Simulation summary

When the CHNH–MoSi2(110) adsorption system (tetragonal substrate, molybdenum/silicon surface termination) is calculated with RPBE//rev-vdW-DF2 (remark: the same calculation in rev-vdW-DF2 missed its lab check), the ΔEf (vs. CH4(g), NH3(g), H2(g)) is 1.30 eV. When the aqueous cleavage of the Si-N bond of SiF2-NH in the ring SiF2NH(SiH2NH)2 (a cluster model of silicon nitride) by F⁻ (3 additional explicit water molecules, 1 M etchant, associative mechanism) is calculated with ωB97M-V/SMD//B3LYP-D4 (remark: this method missed its lab check), the electronic energy of INT3 (adduct) relative to the separated reactants is -89.4 kJ mol⁻¹, the E_elec rel. to isolated reactants (TS4, Si-N breaking) is -85.5 kJ mol⁻¹ and the electronic energy of the product complex relative to the isolated reactants is -127.0 kJ mol⁻¹. We ran a collision-limit estimate on CCSD(T)//PBE0-D3(BJ) with Lindemann falloff on the gas-phase reaction Al(CH3)ClF → Al(CH3)F + Cl (remark: not checked against measurements) and found that its upper-limit log10 k (k in s⁻¹) at 300 °C with 100 Pa of N2 as bath gas is -28.7. When (cyclopentadienyl)trimethoxohafnium adsorbed on a full inhibitor layer of acetic acid (bound by AcOH + OH* → C2H3O2* + H2O; 3.4 per nm²) on non-crystalline SiO2 with 4.1 surface OH groups per square nanometer (simulation cell cross-section 1.45 nm²) is calculated with r2SCAN+rVV10 (remark: one patch of a glass that a learned potential made; the slab has a lower form), the minimum interatomic distance between Hf of the adsorbed molecule and O of the inhibitor layer is 2.47 Å, the z(Hf, precursor) − z(top heavy atom, undisturbed layer) is 0.1 Å and the q_Bader of the adsorbed molecule is 0.02 e. We ran r²SCAN on an O atom (of a hydroxyl; neighbours Ga at 1.89 Å (which has 4 O), Zn at 2.05 Å (3 O), Zn at 2.26 Å (5 O); H at 0.976 Å; 0.98 Å from the defect) at interstitial H (charge -1; as a hydroxyl; nearest metals Zn at 2.4 Å, Zn at 2.5 Å, Ga at 2.5 Å, Ga at 2.8 Å and In at 3.2 Å) in non-crystalline In–Ga–Zn oxide with [In]:[Ga]:[Zn] = 1:1:4 (remark: such values missed their lab check; a learned potential made the glass; it may ionize in a larger cell; metals trap two of the electrons, and in HSE06 such forms are almost never as stable as charge +1; includes a lasting rearrangement of the glass) and found that its ¹⁷O NMR quadrupolar coupling parameter C_Q is -5.26 MHz and its asymmetry ηQ of the quadrupole coupling tensor is 0.45. We ran r2SCAN+rVV10 on one Ar atom in a-C:H with 36 at.% H (modeled as C96H54) (transition-state structure in one cell's limiting constriction, whose centre lies 1.6 Å from the nearest atom of the undistorted network, shortest contact 2.04 Å from guest Ar to host H) (remark: the glass is a bond-switching model) and found that its harmonic vibrational frequency of the guest's highest mode with the glass atoms frozen is 280 1/cm and its rigid-host harmonic frequency ω of guest mode 2 (in descending order of frequency) is 250 1/cm. We ran rev-vdW-DF2 on CH2CH* → C2H2* + H* on the Si-terminated NiSi2(111) surface (remark: this method missed its lab check) and found that its activation energy from the adsorbed reactant is 1.38 eV. When the intermediate in the aqueous cleavage of the Si-O bond of Si(NHSiH3)(OSiH3)(OH)-OSiH3 (a cluster model of silicon oxynitride) by HF with H3O⁺ (3 further explicit waters, etchant at 1 mol/L, its parts already together, associative path; at this point: adduct) is calculated with B3LYP-D4/C-PCM, the Si–O(leaving group) distance is 1.648 Å, the new Si–F bond length is 1.708 Å and the angle θ between the newly formed bond and the bond to the leaving group (LG) is 93 degrees. We ran optB88-vdW//rev-vdW-DF2 on the reaction 31 Ni(tmeda)Cl2(g) + 12 SiCl4(g) + 55 H2(g) → Ni31Si12(s) + 31 tmeda(g) + 110 HCl(g) (tmeda: tetramethylethylenediamine) (remark: this method missed its lab check, putting depositions too far uphill) and found that its electronic energy change of the reaction, ΔE is 44.60 eV, its reaction free energy ΔG(T = 200 °C, pi = 1 bar for each gas) is 3.97 eV, its reaction free energy ΔG(T = 300 °C, pi = 1 bar for each gas) is -3.87 eV and its reaction free energy ΔG(T = 400 °C, pi = 1 bar for each gas) is -11.64 eV. We ran r²SCAN on an extra Cu atom in amorphous La2O3 (charge +1, mean over cells) (remark: not checked against measurements; a learned potential made the glass; a lower path may be missing) and found that its migration energy barrier to a distance of 10 Å, referenced to the lowest site is 2.51 eV. We ran transition-state theory on PBEsol with r2SCAN+rVV10's prefactor on a single Cu adatom on one layer of pseudomorphic W on Ru(0001) (remark: not checked against measurements; the added element's arrangement is assumed; only a scale, as the barrier is under 3 kT) and found that its hop frequency per pathway in the easiest direction at 250 °C is 2.1e+11 s⁻¹ and its hop frequency per pathway in the easiest direction at 400 °C is 3.4e+11 s⁻¹. We ran r2SCAN+rVV10 on the added Ni atom (originally bonded to 4 Cl) carrying 1 NH3 on NiCl2(10-14) with one added NiCl2 unit (1.44 nm² cell) and found that its atomic charge of Ni from Bader analysis is 1.09 e, its total Bader charge of the ligands is 0.15 e, its distance the Ni atom is displaced outwards is 0.57 Å, its shortest Ni–surface bond length is 2.20 Å and its number of surface bonds retained by the Ni atom is 3.